## gallium monoarsenide, Ga monovacancy adjacent to an O-for-As substitution, charge -1, spin 1/2, about Cs symmetry, nucleus: As with 4 Ga at 2.45 to 2.50 Å, 4.17 Å from the atom with the most spin, mean of 2 alike
r²SCAN on HSE06 geometries results
remark: the isotropic part lacks core polarization; in a test radical the isotropic part was over 25% off the all-electron value
isotropic hyperfine coupling to arsenic-75: 24.5 MHz
⁷⁵As dipolar hyperfine coupling A_dip (A∥ = A_iso + 2A_dip): 15.7 MHz